| compound | case | theory | remark | result |
|---|---|---|---|---|
| amorphous ternary oxide containing gallium and zinc in a mole ratio of 2 to 1 | Ga atom (bonded to 4 O; 2.88 Å from the defect) at interstitial H (charge -1; as H on metal; nearest metals Ga at 1.6 Å, Ga at 2.5 Å, Ga at 2.9 Å, Ga at 3.0 Å and Ga at 3.2 Å) | LAK on r²SCAN geometries | such values missed their lab check; a learned potential made the glass; usually not the lowest form at this charge | quadrupole coupling C_Q of ⁷¹Ga 13.0 MHz |
| amorphous indium gallium zinc oxide with an atomic ratio of In:Ga:Zn = 2:3:1 | Ga atom (bonded to 4 O; 3.52 Å from the defect) at an O vacancy (charge 0; the missing O was bonded to 2 Ga and 1 Zn; nearest metals Ga at 0.9 Å, Ga at 2.0 Å, Zn at 2.2 Å, Zn at 2.9 Å and Ga at 3.2 Å) | r²SCAN | such values missed their lab check; a learned potential made the glass; includes a lasting rearrangement of the glass | quadrupole coupling C_Q of ⁷¹Ga 19.0 MHz; field-gradient asymmetry η 0.63 |
| amorphous ternary oxide containing gallium and zinc in a mole ratio of 5 to 1 | Ga atom (bonded to 5 O; 2.03 Å from the defect) at an O vacancy holding one H (charge +1; as H on metal; the missing O was bonded to 3 Ga; nearest metals Ga at 1.8 Å, Ga at 1.8 Å, Ga at 2.0 Å, Zn at 2.9 Å and Ga at 3.0 Å) | HSE06 on r²SCAN geometries | such values missed their lab check; a learned potential made the glass | quadrupole coupling C_Q of ⁷¹Ga -15.5 MHz |
| amorphous ternary oxide containing gallium and zinc in a mole ratio of 1 to 1 | Ga atom (bonded to 4 O; 3.07 Å from the defect) at interstitial H (charge -1; as H on metal; nearest metals Zn at 1.6 Å, Zn at 1.8 Å, Ga at 3.1 Å, Ga at 3.1 Å and Zn at 3.3 Å) | HSE06 on r²SCAN geometries | such values missed their lab check; a learned potential made the glass; usually not the lowest form at this charge; the sign means little, as η is near 1 | quadrupole coupling C_Q of ⁷¹Ga 16.1 MHz |
| amorphous ternary oxide containing gallium and zinc in a mole ratio of 1 to 2 | Ga atom (with a share of the trapped electrons; neighbours O at 1.88, 2.06, 2.07 and 2.12 Å; nearest metal Zn at 2.47 Å; 1.58 Å from the defect) at an O vacancy (charge 0; the missing O was bonded to 1 Ga and 2 Zn; nearest metals Zn at 1.3 Å, Ga at 1.6 Å, Zn at 2.2 Å, Zn at 3.4 Å and Ga at 3.4 Å) | r²SCAN | such values missed their lab check; a learned potential made the glass | quadrupole coupling C_Q of ⁷¹Ga -22.1 MHz; field-gradient asymmetry η 0.58 |
| amorphous form of Ga2O3 | Ga atom (bonded to 5 O at 1.83 to 2.16 Å), no defects, quench #5 | r²SCAN | such values missed their lab check; a learned potential made the glass | quadrupole coupling C_Q of ⁷¹Ga -20.8 MHz; field-gradient asymmetry η 0.12 |
| amorphous In-Ga oxide (In:Ga = 1:2) | Ga atom (bonded to 5 O at 1.82 to 2.31 Å), defect-free, quenched sample 3 | HSE06 on r²SCAN geometries | such values missed their lab check; a learned potential made the glass | quadrupole coupling C_Q of ⁷¹Ga -29.9 MHz |
| amorphous In-Ga oxide (In:Ga = 1:5) | Ga atom (bonded to 4 O at 1.82 to 1.96 Å), defect-free, quenched sample 6 | HSE06 on r²SCAN geometries | such values missed their lab check; a learned potential made the glass | quadrupole coupling C_Q of ⁷¹Ga -20.2 MHz |